Compound, Symmetry, Case, Theory, Remark, Result
W2Mo4RuIr, "Pmmm, #47", -, PET-OMat-S (machine-learned potential), -, mean atomic volume 16 Å^3/atom
NiAs-type AlP, P63/mmc, -, r²SCAN, -, density of electronic states g(E) within roughly 0.4 eV on either side of the Fermi level 0.158 states/eV per atom
HfCr3Zn2N2, "Cm, #8", -, GGA-PBEsol, -, formation energy -0.5 eV per atom
MgYRh2Si2, "C2/m, #12", -, r²SCAN, -, cell parameter a 7.232 angstrom; unit cell dimension b 4.179 angstrom; cell parameter along the c axis 6.666 angstrom; crystallographic density Dx 6.185 g/cm³; mean nearest-neighbour distance 2.577 angstrom; mean Si–neighbor distance (4 nearest neighbors) 2.468 angstrom
Ga3As2Sb, "P31m, #157", "(10-10) face, film thickness 18.5 Å", TASK, -, valence band maximum below the vacuum level 4.8 eV
ZrSnS4, -, "neutral Sn-on-Zr antisite defect in a sheet, simulation box of 36 atoms", HSE12s, -, calculated widest gap in the density of states around EF 2.070 eV; calculated gap between the highest occupied and lowest unoccupied levels 2.070 eV
HfCoAs, Pnma, "neutral Co vacancy, 24-atom cell, from the pure elements", GGA-PBEsol, -, defect formation energy 1.1 eV
CuNiIrS4, "Imma, #74", "Al replacing Ir, site fraction 1/4", HSEsol, "doubtful: the average over energy may be far from the value at the Fermi level itself, and can even change the other way", density of electronic states g(E) within roughly 0.4 eV on either side of the Fermi level 0.168 states/eV per atom
MgCdZn8Te10, "P1, #1", "neutral H in an interstitial position, simulation box of 40 atoms", HSE, -, calculated gap between the highest occupied and lowest unoccupied levels 0.000 eV
Zr3CoAl3Sn2, P-62m, -, GGA-PBEsol, -, formation energy -0.5 eV per atom
Y4AsP2Sb, "Cmmm, #65", -, vdW-DF-C09, -, density of electronic states g(E) within roughly 0.4 eV on either side of the Fermi level 0.135 states/eV per atom
Sr2YCu3O6, "P4/mmm, #123", "(101) face, film thickness 3.6 Å", r²SCAN, -, surface energy 1.0 J/m^2
Zn2GaPN4, "I-4, #82", "(100) face, film thickness 11.1 Å", GGA-PBEsol, -, CBM depth below vacuum 5.4 eV
CrPd6Sn, "P4/mmm, #123", "neutral vacant Pd site (next to 8 Pd and 4 Sn), simulation box of 32 atoms", DFT-LDA, -, density of electronic states g(E) within roughly 0.4 eV on either side of the Fermi level 0.958 states/eV per atom; spin polarization near the Fermi level 47.18 %; net magnetic moment of the simulation cell (spin only) 11.66 Bohr magnetons; maximum site-projected spin moment 2.892 Bohr magnetons
Ba2Ca7, P-31m, "(10-10) surface, 11.9 Å film", optB88-vdW, -, density of electronic states g(E) within roughly 0.2 eV on either side of the Fermi level 1.295 states/eV per atom
FeCoPd4, P4/mmm, -, PET-OMat-S (machine-learned potential), -, mean atomic volume 14 Å^3/atom
Y5ScSb6, "C2/m, #12", "neutral interstitial Sb, simulation box of 36 atoms", HSE, -, density of electronic states g(E) within roughly 0.4 eV on either side of the Fermi level 0.161 states/eV per atom
CaMgP, "I4/mmm, #139", "In replacing Mg, site fraction 1/10", r²SCAN, -, cell parameter a 4.137 angstrom; cell parameter along the c axis 14.97 angstrom; mean distance between the dopant and its 8 nearest neighbours 2.943 angstrom; relative change in mean atomic volume 0.598 %
CaPtP, "Pmc21, #26", -, r²SCAN, -, calculated band gap Eg 0.0 eV
ZrMoSi, "Pnma, #62", -, r²SCAN, -, density of electronic states g(E) within roughly 0.4 eV on either side of the Fermi level 0.434 states/eV per atom
CdHg4SeTe4, "Imm2, #44", "(010) face, film thickness 6.8 Å", TM, -, valence band maximum below the vacuum level 4.9 eV
Bi3GaO6, "P21/c, #14", -, r²SCAN, -, mean atomic volume 14 Å^3/atom
CoIn8, "P-62m, #189", "(10-10) face, film thickness 13.5 Å", r²SCAN, -, density of electronic states g(E) within roughly 0.2 eV on either side of the Fermi level 0.516 states/eV per atom
ZnN6, "C2, #5", "Mg replacing Zn, site fraction 1/6", HSE, doubtful: the cell isn't fully relaxed, substitutional energy -2.0 eV
SrCa2Ga2, "I4/mmm, #139", "Ta replacing Sr, site fraction 1/5", HSE, -, substitutional energy 3.9 eV
Cu2CdGeS2Se2, "C2, #5", "Hg replacing Cd, site fraction 1/4", r²SCAN, -, cell parameter a 12.09 angstrom; unit cell dimension b 5.632 angstrom; cell parameter along the c axis 5.644 angstrom; mean distance between the dopant and its 4 nearest neighbours 2.625 angstrom; relative change in mean atomic volume 0.148 %
Ga4AlPSb4, "Imm2, #44", "(100) face, film thickness 8.5 Å", r²SCAN, -, mean nearest-neighbour distance 2.554 angstrom; film thickness measured between the outermost atomic centers 7.507 angstrom; shortest interatomic distance 2.339 angstrom
GaAl3N4, "P-4m2, #115", "Zn replacing Al (site 2 of 2), site fraction 1/24", r²SCAN, -, net magnetic moment of the simulation cell (spin only) 1 Bohr magnetons; maximum site-projected spin moment 0.146 Bohr magnetons
Ca3Al2O6 (C3A), "I4/mmm, #139", "(101) face, film thickness 3.6 Å", WC, -, CBM depth below vacuum 2.0 eV
CaRhSi, P4/nmm, -, r2SCAN+SOC, -, formation energy -0.9 eV per atom
SrNbIr, "P4/nmm, #129", -, MS-PBEl, -, density of electronic states g(E) within roughly 0.2 eV on either side of the Fermi level 0.764 states/eV per atom
SrHf3N4, "P63/mmc, #194", "As replacing N (6-fold site), site fraction 1/24", r²SCAN, -, cell parameter a 3.287 angstrom; cell parameter along the c axis 22.52 angstrom; mean distance between the dopant and its 6 nearest neighbours 2.542 angstrom; relative change in mean atomic volume 2.928 %